DFT results

Calculations on the (001) surface plane of nickel (Ni) (film 8.8 angstroms in thickness) with vdW-DF-cx yield a net magnetic moment μ of 0.7 μ_B/atom. Calculations on a (110) slab of Co2Pd (roughly 7 Å in thickness, a {100} face of the cubic parent, outermost palladium substituted with copper) with rVV10 yield a net magnetic moment μ of 1.2 μ_B/atom.